Within LDA, Na2CdCl4 (Cmmm) is found to have an energy of formation of -1.68 eV/atom.
S3Se7Sn3Zr2 (Cm, No. 8) was studied in r2SCAN+D3(BJ), where its energy of formation equals -0.90 eV/atom.
WRh3 (I4/mmm) was studied in MACE-MPA-0 (machine-learned potential), where its energy of formation equals -0.22 eV/atom.
Within rev-vdW-DF2, Os3O6BrCl5 (Fmm2) (remark: doubtful: it relaxed to a cell whose proportions differ from the given one's by over 8%) is found to have an energy of formation of -0.81 eV/atom.
Within r2SCAN, ZrTi3Ni4Ge4 (P-43m) is found to have an energy of formation of -0.76 eV/atom.
IrCoGe4 (P4/mmm) was studied in LDA (remark: doubtful: it includes the strain energy of another functional's geometry), where its energy of formation equals -0.23 eV/atom.
Mo4Ta3 (R-3m, No. 166) was studied in HSE06 (remark: doubtful: it includes the strain energy of another functional's geometry), where its energy of formation equals -0.22 eV/atom.
Li2O (P42/mnm) was studied in r2SCAN+D4, where its energy of formation equals -1.93 eV/atom. Measurements on Li2O (fluorite type, Fm-3m) find a formation enthalpy of -2.058 eV/atom (298 K).
Within HSE06, Al5Rh4Ru (P4/mmm, No. 123) (remark: doubtful: it includes the strain energy of another functional's geometry) is found to have an energy of formation of -1.29 eV/atom.
Within MS0, Br6Cs2Ta (P-3m1, No. 164) is found to have an energy of formation of -1.45 eV/atom.
Within MACE-MPA-0 (machine-learned potential), CaSc2Zn9 (C2/m, No. 12) is found to have an energy of formation of -0.29 eV/atom.
Within r2SCAN+SOC, filled beta-Mn-type Mo3NPt2 (remark: doubtful: it includes the strain energy of another functional's geometry) is found to have an energy of formation of -0.40 eV/atom.
Au4Pt (I4/m, No. 87) was studied in PBEsol, where its energy of formation equals 0.03 eV/atom.
Within PET-OMAD-S (machine-learned potential), a two-dimensional crystal of NbS8SnTi2 (C2, No. 5) (1 monolayer) (remark: doubtful: it includes the strain energy of another functional's geometry) is found to have an energy of formation of -0.99 eV/atom.
Within BLYP, Ca3Lu4O9 (R3, No. 146) (remark: doubtful: it includes the strain energy of another functional's geometry) is found to have an energy of formation of -3.43 eV/atom.
A two-dimensional crystal of Hf4S5Se5Zr (Cm, No. 8) (1 monolayer) was studied in r2SCAN+rVV10 (remark: doubtful: it includes the strain energy of another functional's geometry), where its energy of formation equals -1.64 eV/atom.